Computed values

Q: What does r2SCAN on HSE06 geometries give for Te<sub>O</sub> in monoclinic gallium oxide (charge +1, spin 1/2, on the O site with 3 Ga at a mean 1.91 Å, about Cs symmetry, nucleus: Ga with 6 O at 1.94 to 2.10 Å, 4.37 Å from the atom with the most spin, mean of 2 alike) (remark: this charge is never the stable one; the isotropic part lacks core polarization; in a test radical the isotropic part was over 25% off the all-electron value)?
A: The ⁶⁹Ga isotropic hyperfine coupling is 22.0 MHz and the Ga-69 dipolar hyperfine constant A<sub>dip</sub> (A∥ = A<sub>iso</sub> + 2A_dip) is 2.67 MHz.

Task: estimate the PBEsol on HSE06 geometries result for a nearest-neighbor In<sub>Ga</sub>–F<sub>N</sub> pair in wurtzite gallium nitride (space group P6<sub>3</sub>mc) (charge +1, spin 1/2, about Cs symmetry, nucleus: Ga with 4 N at 1.93 to 1.97 Å, 5.52 Å from the atom with the most spin, mean of 2 alike) (remark: this charge is never the stable one; the isotropic part lacks core polarization).
Answer: ⁶⁹Ga isotropic hyperfine coupling 26.8 MHz and Ga-69 dipolar hyperfine constant A<sub>dip</sub> (A∥ = A<sub>iso</sub> + 2A_dip) 1.17 MHz